DFT results

Calculations on Pt₃SiGe in #63 with r2SCAN-L yield a density of states within about 0.4 eV of the Fermi level of 0.365 states/eV per atom.
With DFT-r2SCAN, we obtain for TaNbCo2Si2 in P-4m2 (+0.75% biaxial strain in the (001) plane) a lattice constant a of 3.986 Å, a lattice constant c of 5.568 Å, a density of 8.408 g/cm³, a mean distance to the nearest neighbour of 2.431 Å, a shortest distance from Ta to its first shell of neighbours of 2.431 Å and a longest distance from Ta to its first shell of neighbours of 2.431 Å.